Calculated properties

According to DFT (LDA), GaAlSb2 in R3m (+1% biaxial strain in the (0001) plane) has an atomic volume of 28.5 Å^3/atom. At the DFT (LDA) level, rhombohedral B1 Be2 Cl2 K1 O3 in R32 shows a directional harmonic mean hole mass ⟨1/m_h*⟩⁻¹ of 1.964 m_0. According to GFN1-xTB (tight binding), orthorhombic C2 Ge3 in Imm2 (8 GPa) has a density of electronic states g(E) within roughly 0.2 eV on either side of the Fermi level of 0.120 states/eV per atom. According to rev-vdW-DF2, bulk Janus 3R-MoSSe (+2% strain applied along the [11-20] axis) has a directional harmonic mean hole mass ⟨1/m_h*⟩⁻¹ of 0.796 m_0, an energy relative to the unstrained structure of 4.052 meV per atom and a uniaxial normal stress (compression negative) of 3.289 GPa.